Calculated properties

AlSb(110) grown on Cu<sub>2</sub>ZnGeSe<sub>4</sub>(101) by r²SCAN+rVV10 with HSE06 band edges → valence band offset E<sub>v</sub>(AlSb) − E<sub>v</sub>(Cu<sub>2</sub>ZnGeSe<sub>4</sub>) 0.44 eV, conduction band offset E<sub>c</sub>(AlSb) − E<sub>c</sub>(Cu<sub>2</sub>ZnGeSe<sub>4</sub>) 1.20 eV
Pnma TaVO5(101) on R-3m MgB9N(10-11) by r²SCAN+rVV10 with HSE06 band edges → valence band offset E<sub>v</sub>(TaVO<sub>5</sub>) − E<sub>v</sub>(MgB<sub>9</sub>N) -2.97 eV, conduction band offset E<sub>c</sub>(TaVO<sub>5</sub>) − E<sub>c</sub>(MgB<sub>9</sub>N) -1.83 eV